{"compound": "α-cristobalite SiO2(101) with 4.9 single silanols per nm²", "system": "reaction O-SiH2(SiH3)* + NH3 → O-SiH2(NH2)* + SiH4 (co-reactant's ligand exchange; following O-H* + Si3H8 → O-SiH2(SiH3)* + SiH4; the grafted Si is bonded to one O of the surface), 1.63 nm² cell", "method": "HSE06-D3(BJ)//r2SCAN+rVV10 with a CCSD(T) cluster correction", "remark": "not checked against measurements", "ΔE_ads of the pre-reaction complex (negative when bound) [eV]": -0.75, "net energy change from isolated reactants to isolated products [eV]": -0.66, "reaction energy from isolated reactants to adsorbed products (before desorption) [eV]": -0.93, "desorption energy of the gas-phase product [eV]": 0.27}
{"compound": "H-terminated Si(110) (one H per surface Si atom)", "system": "etch step (*Si)(*SiH)2Si• + SF4(g) → (*Si)(*SiH)2SiF + SF3(g) (the dangling bond taking F from SF4), 1.25 nm² surface cell", "method": "HSE06-D3(BJ)//r2SCAN+rVV10", "remark": "not checked against measurements", "ΔE_ads prior to reaction (< 0 when bound) [eV]": -0.31}
{"compound": "β-Si3N4(0001) surface with 6.0 NH2 and 6.0 NH groups per nm²", "system": "etch step (*N)2GeF2 + HF(g) → (*N)GeF3···*NH (HF adding across the Ge-N back bond; once the site has reacted with 1 HF; Ge in place of the reacting Si atom; the site also has a dative bond to *NH2), 1.50 nm² surface cell", "method": "ωB97M-V//r2SCAN+rVV10", "remark": "not checked against measurements", "ΔE_ads before reaction (negative if bound) [eV]": -0.75, "E(product) − E(separated reactants) [eV]": -0.55, "E_rxn at the lowest-energy site found, separated reactants → product [eV]": -0.68}
{"compound": "H-terminated Ge(110) (one H per surface Ge atom)", "system": "etch step (*Ge)(*GeH)2GeH + I(g) → (*Ge)(*GeH)2Ge• + HI(g) (I• taking H), 1.36 nm² surface cell", "method": "rev-vdW-DF2//r2SCAN+rVV10", "remark": "not checked against measurements; without the halogen atom's spin-orbit coupling", "ΔE_ads prior to reaction (< 0 when bound) [eV]": -0.82, "net energy change from isolated reactants to isolated products [eV]": -0.39}